Computed values

Calculations on rhombohedral InGaZnO₄ (R3m) with Ta substituting for 11.1% of the Ga (1.4×10²¹ dopants per cm³) (host crystal with unmixed Ga and Zn layers at its undoped r2SCAN lattice constants, regularly spaced neutral dopants on sites with mirror symmetry only, without spin-orbit effects) with r²SCAN (remark: not checked against measurements; another form is close in energy, and other methods may prefer it) yield a mean energy of the lowest Ta d level in the conduction band (above the valence band edge) of 3.96 eV, a bottom of the lowest Ta d level in the conduction band (above the valence band edge) of 3.81 eV, a top of the lowest Ta d level in the conduction band (above the valence band edge) of 4.01 eV, a filling of the lowest Ta d level in the conduction band of 0.0 % and a share on Ta of the lowest Ta d level in the conduction band of 61 %.